Calculated properties

crystal & space group & system & theory & remark & result \\
\hline
orthorhombic Hf0.5Zr0.5O2 between TiN(111) electrodes with 5.6 more O per nm² & - & O atom (bonded to 2 Hf at 2.05 to 2.30 Å and 2 Zr at 2.10 to 2.46 Å; 2.5 Å from the defect's centre; 4.1 Å into the orthorhombic Hf0.5Zr0.5O2 from the electrode's outer plane that the polarization points away from) at an O vacancy (4.0 Å into the orthorhombic Hf0.5Zr0.5O2 from the electrode's outer plane that the polarization points away from) in a stack & LAK ΔSCF on r²SCAN geometries & atoms' shifts narrowly missed their lab check; one small model of the interface; the oxide has a head-to-head domain wall; the shift's zero is unsure by a few tenths of an eV & O 1s CLS referenced to the mean line 3 to 5.5 Å from the electrode in the orthorhombic Hf₀.₅Zr₀.₅O₂ without the defect -0.36 eV \\
H2 adsorbed on Mo(110) precovered with 1.7 PhMe per nm² & - & 1.75 nm² cell & RPBE//rev-vdW-DF2 & the same calculation in rev-vdW-DF2 missed its lab check on clean surfaces; it may split as it lands; the search may have missed a lower arrangement of the layer; the clean surface's cell may differ in width & E_ads − E_ads(clean surface), positive if weaker 0.08 eV \\
reaction of [SiF₃(SiH₂BH₃)]⁻ with H₂O in water to give [SiH₃(BH₃)]⁻ and SiF₃(OH) & - & undissociated solutes at 1 mol L⁻¹ in pure water, no explicit solvent molecules & PBE0-D3(BJ)/SMD//B3LYP-D4 & checked against only a few measurements & reaction Gibbs energy ΔrG at 25 °C -78.7 kJ mol⁻¹ \\
monoclinic ZrO₂ & - & Sr–Ge complex (SrZr–GeZr), charge -1, spin 1/2, about C1 symmetry, nucleus: O with 3 Zr at 2.06 to 2.14 Å, 2.71 Å from the atom with the most spin & PBEsol on HSE06 geometries & this charge is never the stable one & isotropic ¹⁷O hyperfine constant A_iso -3.40 MHz; anisotropic ¹⁷O hyperfine coupling constant b (A∥ = a + 2b) -4.34 MHz; CQ(¹⁷O) -0.37 MHz; ∫(ρ↑ − ρ↓) dV over the atom's Voronoi cell 0.027 electrons \\
amorphous In-Ga-Zn-O (In:Ga:Zn = 3:2:1) & - & O atom (bonded to 3 In and 1 Zn; 3.35 Å from the defect) at interstitial H (charge -1; as H on metal; nearest metals Zn at 1.6 Å, In at 1.9 Å, In at 2.8 Å, Ga at 3.1 Å and In at 3.4 Å) & r²SCAN & such values missed their lab check; a learned potential made the glass; usually not the lowest form at this charge; includes a lasting rearrangement of the glass; the sign means little, as η is near 1 & electric quadrupole coupling constant C_Q of the O-17 nucleus 3.79 MHz; η (EFG) 0.99 \\
association complex formed by ZrCl₄ and In(CH₃)₃ in the gas phase before they exchange ligands to yield Zr(CH₃)Cl₃ and In(CH₃)₂Cl & - & spin multiplicity 1 & r²SCAN-D4//ωB97X-D3(BJ) & not checked against measurements & H − H(separated reactants) at 298 K -28.8 kJ mol⁻¹ \\
bixbyite In₂O₃ & Ia-3, cubic & vacancy–Ga complex (VIn–GaIn), 6-fold O-coordinated In site (mean distance 2.18 Å) and 6-fold O-coordinated In site (mean distance 2.19 Å), total magnetic moment 1 μB for q = -2 and 0 μB for q = -3, metastable configuration for q = -2 & HSE & one charge is never the lowest (negative U); such values missed their lab check & E_rel (q = -2, from the q = -3 geometry) 0.88 eV; HR factor, q = -2, starting at the q = -3 geometry 27; effective harmonic phonon energy of the q = -2 potential energy curve in the -2/-3 configuration coordinate diagram 28 meV; E_rel (q = -3, from the q = -2 geometry) 1.17 eV; HR factor, q = -3, starting at the q = -2 geometry 33; effective harmonic phonon energy of the q = -3 potential energy curve in the -2/-3 configuration coordinate diagram 32 meV \\
(0001)-oriented β-Si₃N₄ with 6.0 NH₂ and 6.0 NH surface species per nm² & - & band of the antisymmetric Si-N stretch of NH bonded to two Si (one mode per cell) at the reacting site after the step N-H* + Si(nPr)(OMe)3 → N-Si(nPr)(OMe)2* + MeOH, A_cell = 1.5 nm² & rev-vdW-DF2 & such values missed their lab check in r2SCAN+rVV10; the product may have lower forms & harmonic vibrational wavenumber ν̃ 947 cm^-1 \\
one Nb atom on suspended single-layer h-BN with a 21.8° tilt GB made of 5-7 rings, N-N bonded & - & - & r²SCAN+rVV10 & not checked against measurements; a trap on the path costs more to leave; from below, a trap on the path costs more to leave; the highest hop lies on one face, not in the crossing & crossing barrier from the upper face to the lower face, with the landed adatom as initial state 0.92 eV; permeation barrier through the sheet from the lower side, relative to the adsorption site where the atom lands 0.92 eV \\
zinc-blende ZnS & F-43m & interstitial Li & HSE06 + a hydrogenic model with r²SCAN's band mass & a lower state may be missing; the host's gap may be too narrow; this method missed its lab check & transition level ε(+1/0) measured from the VBM 3.34 eV; transition level ε(+1/0) measured down from the CBM 0.04 eV \\
rock salt AlN with P on 2.08% of the anion sites & - & stress-free, Al48PN47 cell & r²SCAN & the same calculation in HSE06 missed its lab check & theoretical band gap Eg (counting any defect levels) 4.50 eV \\
BN & F-43m & interstitial Fe, charge +1, 1 unpaired electron & r²SCAN & rough, as an atom is too loosely held to be harmonic & stretching force constant between iron and each of its 2 nearest boron atoms 18.9 eV/Å²; Fe–B stretching force constant for the 3rd nearest B atom 17.2 eV/Å²; k_stretch(Fe–B) for the 4th nearest B 16.0 eV/Å²; stretching force constant between iron and each of its 2 nearest nitrogen atoms 18.6 eV/Å²; Fe–N stretching force constant for the 3rd nearest N atom 15.6 eV/Å²; k_stretch(Fe–N) for the 4th nearest N 12.3 eV/Å² \\